Calculated properties

An In atom (bonded to 5 O; 3.99 Å from the defect) at an O vacancy (charge +2; the missing O was bonded to 2 In and 2 Zn; nearest metals Zn at 2.3 Å, In at 2.5 Å, Zn at 3.1 Å, Ga at 3.3 Å and In at 3.3 Å) in amorphous InGaZnO4 of low density (5.24 g/cm³) was studied in r2SCAN (remark: not checked against measurements; a learned potential made the glass; without the cell's charged background, about 0.2 eV higher per unit of positive charge; with the core hole its sign may differ), where its initial-state chemical shift of the In 1s binding energy from its mean in the defect-free film equals -0.46 eV and its initial-state contribution to the In 1s binding energy shift, referenced to the same atom with no defect present equals 0.06 eV.
Within transition-state theory on HSE06-D3(BJ)//r2SCAN+rVV10, the reaction O-H* + TiBr4 → O-TiBr3* + HBr on amorphous SiO2 with 4.1×10¹⁴ OH/cm² (1.45 nm² cell, gas at 10 Pa) (remark: r2SCAN+rVV10 missed its lab check on sticking probabilities; a higher saddle may lie on the way; a lower path may exist; one patch of a glass that a learned potential made; the adsorbed and transition states count from slightly different forms of the surface; the slab has a lower form) is found to have a kB T² d ln k/dT for the reaction from the adsorbed state at 250 °C of 0.44 eV and a base-10 logarithm of the unimolecular rate constant from the adsorbed state in s⁻¹ at 250 °C of 8.2.
Within rev-vdW-DF2, the reaction Ru(C2H5)Cp(CO)2* + O* → Ru(C2H5)Cp(CO)* + CO2* on Ru(0001) precovered with 7.5 O per nm² (1.59 nm² cell) (remark: this method missed its lab check on clean surfaces' barriers; an adsorbed state may be short-lived; the barrier may be too low, as DFT didn't follow the whole path) is found to have an activation barrier from reactants adsorbed at infinite separation of 1.61 eV.
A substitutional Ga impurity paired with a substitutional Sb impurity in diamond cubic Si (charge 0, atom: Sb with 3 Si at 2.55 Å and 1 Ga at 2.60 Å, part of the defect) was studied in PBEsol ΔSCF on r2SCAN geometries (remark: such values missed their lab check, which had only other elements; one k-point can split like atoms by about 0.3 eV), where its Sb 3d core-level binding energy shift relative to substitutional Sb on the Si site in charge state +1 equals -0.61 eV.